Computed values

Crystal, Symmetry, Case, Theory, Remark, Result
wurtzite GaN, P63mc, "interstitial Mo, charge +2, spin 1, about Cs symmetry, nucleus: Ga with 3 N at 1.81 to 2.07 Å, 1 Mo at 2.31 Å and 1 Ga at 2.73 Å, 2.31 Å from the atom with the most spin", r²SCAN on HSE06 geometries, -, nuclear quadrupole coupling constant (NQCC) of gallium-69 -83.4 MHz; net unpaired spin inside the atomic Voronoi polyhedron -0.011 electrons
α-quartz SiO2, P3221, "carbon-vacancy pair (C_O–V_O), net spin 1 μB at charge +1 and 2 μB at charge 0", HISS, the spin is unsure, configuration-coordinate difference ΔQ between the q = +1 and q = 0 equilibrium geometries 3.72 amu^½ Å; maximum atomic displacement between charge states +1 and 0 0.59 Å
Zr–O bond cleavage in Zr(OH)F2-OZr(OH)3 (a cluster model of ZrO2) by H3PO4 in aqueous solution, -, "3 further explicit waters, etchant at 1 mol/L, a path on which the metal first binds the new group", ωB97M-V/SMD//B3LYP-D4, "this method missed its lab check; includes the metal's uptake of water; the metal may hold too few waters; forms with a further bridge, which can be much lower, were left out", "Gibbs energy ΔG at 25 °C of the third intermediate referenced to the separated reactants (uncleaved bond, new ligand other than water at the metal centre) -145.2 kJ/mol; G(TS4) − G(separated reactants) for Zr-O cleavage at 25 °C -100.5 kJ/mol; free energy of the product complex with respect to the isolated reactants at 25 °C -114.1 kJ/mol"
amorphous indium gallium oxide with an atomic In:Ga ratio of 1:5, -, "O atom (bonded to 3 Ga; 2.69 Å from the defect) at an O vacancy holding two H (charge 0; as two H on metals; the missing O was bonded to 1 In and 2 Ga; nearest metals Ga at 2.0 Å, In at 2.0 Å, Ga at 2.4 Å, Ga at 3.0 Å and Ga at 3.2 Å)", r²SCAN, such values missed their lab check; a learned potential made the glass, electric quadrupole coupling constant C_Q of the O-17 nucleus 5.54 MHz; quadrupole asymmetry parameter η 0.25
the reaction Al(CH3)3* → Al(CH3)2* + CH3* on Al-terminated RuAl(100) precovered with 11.2 CO per nm², -, 1.07 nm² cell, RPBE//rev-vdW-DF2, "the layer rearranges into a higher form than its reference, and a lower one may exist; an adsorbed state may be short-lived; the surface itself rearranges; the path may rise further; only an estimate, as no saddle converged", "Ea,rev (from separately adsorbed products) 2.33 eV"
bare alpha-Al2O3 (0001), -, "W atom (in F4W; bonded to 4 F, and to 3 O of the surface) of the adsorbed product of the step WF5* → WF4* + F* (earlier: WF6 dissociates at its bond to F), coverage 0.73 per nm²", r²SCAN ΔSCF on r²SCAN+rVV10 geometries, "not checked against measurements; the product may have lower forms; less sure, as electrons probably drifted into a level that the hole pulls down; less sure for a transition metal in a compound", EB(W 4f7/2) − EB(W 4f7/2 of W bonded to 6 F in gas-phase WF6) -3.84 eV; final-state effect on the W 4f7/2 core-electron binding energy shift from W bonded to 6 F in gaseous WF6 -2.28 eV
Mg-doped tetragonal (P42/nmc) HfO2 with Mg on 6.25% of cation sites and compensating vacancies on 3.12% of O sites, -, "clamped to the polar phase's (111) plane at 0% biaxial strain, in its own lowest orientation, one quasi-random Hf30Mg2O62 cell", HSE06 on r²SCAN+rVV10 geometries, "not checked against measurements; the tetragonal cell is distorted, and is tetragonal only on average", "highest occupied electronic level measured from that of the polar Pca2_1 film, with energies lined up at the anions -0.10 eV; lowest unoccupied level relative to that of the polar Pca21 film, aligned at the anions 0.47 eV"
reaction Rh(EtCp)(chd)* → Rh(cyclo[C(CHCH3)CHCHCHCH])(chd)* + H* on Rh(111) precovered with 7.6 O per nm², -, "1.57 nm² cell, chd: 1,3-cyclohexadiene", harmonic transition-state theory on r²SCAN+rVV10//rev-vdW-DF2, "the same calculation in rev-vdW-DF2 missed its lab check on clean surfaces' barriers; the energy of spin polarization is rev-vdW-DF2's; the layer rearranges into a lower form than its reference; includes a transfer of charge that depends on the cell, and is probably overstated; the layer has a lower arrangement that the search missed; the barrier may be too high, as the path starts above the reactants' lowest state; counts from the reactant's rearranged layer; the top may be too high, as its layer is in a higher form than the reactant's; the search may have missed a lower arrangement of the layer; the slab's lower magnetic state isn't used; may be too fast, as any rise to the separated fragments isn't counted", log10 of the rate constant of the forward reaction in s⁻¹ at 200 °C 11.2; log10 of the rate constant of the forward reaction in s⁻¹ at 300 °C 11.3; log10 of the rate constant of the forward reaction in s⁻¹ at 400 °C 11.4
(0001) surface of β-Si3N4 bearing 6.0 OH and 6.0 NH per square nanometer, -, "band of the bend of OH bonded to Si (mixed with the antisymmetric Si-N stretch of NH bonded to two Si; Si-O stretch of OH bonded to Si; the higher in wavenumber of 2 such; one mode per cell) at the reacting site after the step O-H* + HfCl4 → O-HfCl3* + HCl, 1.5 nm² cell", rev-vdW-DF2, such values missed their lab check in r2SCAN+rVV10; the product may have lower forms, harm. freq. 962 cm-1
monoclinic HfO2, P21/c, "Ti on Hf's site next to interstitial Li, charge 0, spin 1/2, about C1 symmetry, nucleus: O with 1 Ti at 2.02 Å and 2 Hf at 2.03 Å, 2.02 Å from the atom with the most spin", r²SCAN on HSE06 geometries, -, CQ(¹⁷O) 0.77 MHz; net unpaired spin inside the atomic Voronoi polyhedron 0.014 electrons
amorphous In-Ga-Zn oxide (In:Ga:Zn = 2:1:3), -, "O atom (bonded to 2 In, 1 Ga and 1 Zn; to 2 In and 1 Zn without the defect; 2.85 Å from the defect) at interstitial H (charge +1; as a hydroxyl; nearest metals Zn at 2.4 Å, Zn at 2.5 Å, In at 2.5 Å, Ga at 2.7 Å and In at 2.7 Å)", r²SCAN, such values missed their lab check; a learned potential made the glass; includes a lasting rearrangement of the glass, electric quadrupole coupling constant C_Q of the O-17 nucleus -2.33 MHz; quadrupole asymmetry parameter η 0.72
amorphous gallium zinc oxide with an atomic Ga:Zn ratio of 2:1, -, "O atom (bonded to 2 Ga and 1 Zn; 2.77 Å from the defect) at an O vacancy holding two H (charge +2; as one H on metal and a hydroxyl; the missing O was bonded to 2 Ga and 2 Zn; nearest metals Ga at 1.9 Å, Zn at 1.9 Å, Ga at 2.4 Å, Zn at 2.5 Å and Zn at 3.3 Å)", LAK on r²SCAN geometries, such values missed their lab check; a learned potential made the glass, electric quadrupole coupling constant C_Q of the O-17 nucleus 5.14 MHz
amorphous indium gallium oxide with an atomic In:Ga ratio of 1:1, -, "O atom (neighbours Ga at 1.88 Å (which has 4 O), Ga at 2.00 Å (6 O), In at 2.27 Å (6 O), In at 2.43 Å (6 O)), defect-free, quenched sample 6, 1 eV broadening, energy scale calibrated to ZnO's measured peak", r²SCAN with half a core hole, not checked against measurements; a learned potential made the glass, "O K-edge XAS peak cross-section (1st of 3 peaks) 0.94 Mb; O K-edge XANES peak height (absolute cross section, 2nd of 3 peaks) 0.75 Mb; O K-edge XAS peak height (absolute cross section, 3rd of 3 peaks) 1.05 Mb"
amorphous In2O3 (a-In2O3), -, "O atom (bonded to 3 In; 3.42 Å from the defect) at interstitial H (charge +1; as a hydroxyl; nearest metals In at 2.6 Å, In at 2.7 Å, In at 2.8 Å, In at 2.9 Å and In at 2.9 Å)", r²SCAN, "not checked against measurements; a learned potential made the glass; without the cell's charged background, about 0.2 eV higher per unit of positive charge; with the core hole its sign may differ", "ΔEB(O 1s, initial state) with respect to the pristine-film O average 0.05 eV; ΔEB(O 1s, initial state) with respect to the same site in the defect-free cell 0.25 eV"
the reaction Hf(CH3O)(MeCp)2(NH)* → Hf(CH3O)(MeCp)2* + NH* on Hf/N-terminated HfN(100), -, -, harmonic transition-state theory on rev-vdW-DF2, this method missed its lab check on barriers, "log10 of the rate constant of the forward reaction in s⁻¹ at 200 °C -2.0; log10 of the rate constant of the forward reaction in s⁻¹ at 300 °C 0.4; log10 of the rate constant of the forward reaction in s⁻¹ at 400 °C 2.0; log10(k_rev/s⁻¹) at 300 °C, per site at unit coverages 10.5"
gaseous PtCpMe3, -, name: (cyclopentadienyl)trimethylplatinum, binary-encounter-Bethe (BEB) theory on Hartree-Fock orbitals with an ωB97M-V threshold, not checked against measurements, maximum total ionisation cross section by electron impact 25.8 Å²; electron energy at the peak of the ionisation cross section 74 eV